Relaxed structures from a DFT study of these cases:
- a Si dangling bond (backed by two C and one N) with added OH near the interface of nitrided SiO2 on 4H-SiC(11-20)
- a Si dangling bond (backed by two C and one N) near the interface of nitrided SiO2 on 4H-SiC(11-20)

They can include metastable forms and reference structures, such as a clean host or a free molecule. Learned potentials proposed many of the starting structures, and made any amorphous part.

A periodic cell (C68H4N12O61Si107), relaxed in HSE06:
252
Lattice="10.6618 0 0 0 10.0772 0 0.2082 1.0451 27.3764" pbc="T T T"
Si 2.625 0.173 0.613
C 2.713 2.141 0.577
Si 8.001 0.398 0.747
Si 0.943 2.889 0.675
Si 9.951 5.391 0.7
Si 6.202 7.821 0.725
C 6.29 9.692 0.726
Si 6.259 2.851 0.803
Si 4.591 5.288 0.802
Si 0.938 7.844 0.794
N 7.837 2.143 0.933
N 0.878 4.647 0.878
N 6.21 4.603 0.917
N 4.633 7.037 0.924
N 10.017 7.138 0.927
N 1.004 9.602 0.874
C 0.041 2.129 2.149
C 8.933 4.667 2.134
C 3.613 9.662 2.14
Si 0.073 0.24 2.185
Si 5.368 0.265 2.218
Si 3.578 2.748 2.216
Si 8.908 2.775 2.183
C 3.582 4.644 2.238
Si 1.82 5.278 2.222
Si 7.164 5.284 2.212
C 1.881 7.156 2.237
C 7.209 7.172 2.163
Si 3.651 7.755 2.221
Si 8.983 7.801 2.198
C 8.96 9.702 2.172
C 5.339 2.147 2.262
Si 2.715 0.22 3.719
Si 8.067 0.251 3.744
C 2.689 2.119 3.737
Si 0.916 2.753 3.735
Si 9.821 5.284 3.734
Si 6.3 7.8 3.74
C 6.285 9.692 3.739
C 8.061 2.153 3.759
Si 6.27 2.768 3.772
C 0.934 4.646 3.761
C 6.285 4.662 3.77
Si 4.496 5.277 3.773
C 4.521 7.177 3.776
C 9.833 7.184 3.762
Si 0.959 7.796 3.765
C 0.936 9.688 3.752
Si 0.058 0.241 5.29
Si 5.392 0.241 5.279
C 0.046 2.134 5.283
C 5.379 2.135 5.295
Si 3.598 2.752 5.281
Si 8.936 2.763 5.295
C 3.603 4.642 5.297
C 8.938 4.652 5.279
Si 1.827 5.275 5.292
Si 7.165 5.285 5.296
C 1.844 7.172 5.295
C 7.177 7.178 5.281
Si 3.621 7.798 5.297
Si 8.95 7.802 5.293
C 3.613 9.687 5.27
C 8.944 9.69 5.284
C 2.714 2.134 6.823
C 8.045 2.138 6.831
Si 0.939 2.758 6.82
Si 6.269 2.762 6.826
C 0.941 4.646 6.827
C 6.274 4.651 6.829
Si 4.497 5.278 6.828
Si 9.831 5.282 6.819
C 4.506 7.174 6.831
C 9.838 7.175 6.824
Si 0.952 7.798 6.824
Si 6.281 7.8 6.815
C 0.947 9.687 6.83
C 6.277 9.688 6.816
Si 2.721 10.318 6.816
Si 8.053 10.321 6.821
C 7.174 7.176 8.345
Si 5.387 10.321 8.348
C 5.378 2.138 8.354
C 10.712 2.133 8.357
Si 3.603 2.759 8.363
Si 8.936 2.759 8.366
C 3.607 4.648 8.361
C 8.939 4.647 8.356
Si 1.831 5.279 8.358
Si 7.166 5.283 8.358
C 1.842 7.173 8.352
Si 3.616 7.8 8.363
Si 8.948 7.798 8.354
C 3.61 9.689 8.357
C 8.945 9.687 8.357
Si 10.72 10.318 8.37
C 2.711 2.135 9.908
C 8.042 2.136 9.904
Si 0.932 2.753 9.897
Si 6.266 2.763 9.885
C 0.939 4.643 9.891
C 6.274 4.652 9.892
Si 4.5 5.282 9.891
Si 9.825 5.275 9.893
C 4.514 7.178 9.898
C 9.843 7.17 9.882
Si 0.958 7.795 9.884
Si 6.289 7.801 9.878
C 0.949 9.684 9.918
C 6.28 9.689 9.875
Si 2.724 10.316 9.902
Si 8.057 10.319 9.893
C 5.381 2.148 11.413
C 10.703 2.128 11.431
Si 3.593 2.764 11.448
C 8.925 4.64 11.436
C 3.62 4.657 11.425
Si 1.835 5.267 11.418
Si 7.153 5.286 11.428
C 1.855 7.174 11.403
C 7.182 7.182 11.404
Si 3.634 7.799 11.44
Si 8.968 7.799 11.413
C 3.614 9.696 11.446
C 8.943 9.691 11.432
Si 5.401 10.324 11.405
Si 8.92 2.746 11.453
Si 10.719 10.308 11.468
Si 9.846 5.284 12.943
C 9.895 7.17 12.939
C 6.298 9.692 12.942
C 2.666 2.144 13.026
C 8.02 2.126 13.027
Si 0.89 2.719 12.995
Si 6.251 2.77 12.965
C 0.931 4.623 12.96
C 6.267 4.661 13.004
Si 4.482 5.289 12.982
C 4.559 7.172 13.003
Si 1.001 7.789 12.955
Si 6.325 7.797 12.959
Si 2.708 10.337 12.99
Si 8.075 10.299 12.997
C 0.954 9.677 13.066
N 5.222 2.141 14.237
N 2.02 7.104 14.215
N 10.574 2.002 14.305
N 3.49 4.625 14.292
N 7.332 7.137 14.251
N 9.015 9.577 14.331
Si 1.883 5.372 14.387
Si 7.246 5.382 14.447
Si 8.941 7.816 14.412
Si 5.348 10.457 14.356
Si 8.995 2.767 14.518
Si 3.644 2.875 14.451
C 9.001 4.67 14.529
Si 3.59 7.823 14.462
C 3.652 9.688 14.464
Si 10.6 10.329 14.551
H 3.143 10.044 15.368
O 6.337 10.118 15.578
O 0.92 5.162 15.704
O 9.646 7.113 15.722
H 8.419 2.275 15.787
O 6.467 4.944 15.793
Si 9.984 5.507 15.894
O 4.165 7.327 15.897
O 3.151 2.528 15.981
O 0.44 9.905 16.072
O 4.157 4.684 17.105
Si 5.736 5.055 17.209
Si 6.375 10.016 17.159
Si 3.337 3.327 17.396
O 9.553 5.077 17.393
Si 4.622 7.596 17.418
O 5.115 9.12 17.613
O 7.743 9.332 17.604
Si 0.528 9.972 17.705
O 6.398 1.412 17.766
O 5.826 6.569 17.751
O 0.413 1.443 18.116
O 1.904 3.579 18.067
O 6.404 4.003 18.228
O 1.934 9.411 18.272
O 4.219 2.515 18.493
O 3.417 7.328 18.457
O 10.06 9.167 18.554
Si 5.825 2.573 18.699
Si 0.946 2.668 18.998
Si 9.872 5.024 18.972
Si 8.514 9.293 19.012
O 0.439 6.023 19.331
Si 2.733 8.491 19.342
O 10.311 3.534 19.41
O 7.904 8.031 19.81
O 8.615 5.497 19.884
O 8.255 10.598 19.945
O 3.928 9.295 20.067
O 6.3 2.341 20.207
O 1.799 2.181 20.276
O 1.785 7.884 20.507
Si 0.662 6.764 20.754
Si 8.433 6.856 20.765
Si 7.192 1.218 20.956
O 9.902 7.369 21.247
O 6.131 10.159 21.44
Si 4.552 9.781 21.469
Si 2.353 1.847 21.737
O 3.741 1.047 21.816
O 1.04 5.694 21.919
O 7.458 6.614 22.02
O 8.03 1.978 22.117
O 1.19 0.981 22.469
O 4.302 8.604 22.545
O 2.679 3.186 22.6
O 9.653 4.127 22.645
Si 8.3 3.283 23.045
O 6.982 4.228 22.956
Si 10.827 5.139 23.165
Si 6.834 5.809 23.292
O 5.301 6.325 23.552
Si 4.933 7.898 23.848
O 10.205 6.341 24.016
O 6.384 8.54 24.072
Si 1.049 10.842 24.066
Si 2.365 3.379 24.171
O 1.171 4.467 24.242
O 1.887 9.56 24.533
O 10.167 10.782 24.458
O 8.572 2.798 24.571
O 7.697 6.002 24.657
O 1.767 2.021 24.786
O 8.886 8.274 25.023
O 7.574 10.534 24.968
O 3.605 3.797 25.095
Si 9.096 6.679 25.122
O 3.997 8.23 25.137
Si 8.897 1.35 25.203
Si 7.436 8.955 25.193
Si 2.836 9.171 25.782
H 0.427 4.048 25.929
Si 4.04 4.008 26.639
O 9.528 6.175 26.593
O 6.927 8.437 26.63
O 3.376 10.489 26.627
O 9.118 1.273 26.789
O 5.586 3.481 26.849
O 0.254 3.578 26.752
O 1.884 8.369 26.813
O 4.113 5.631 26.87
H 5.964 11.083 27.21
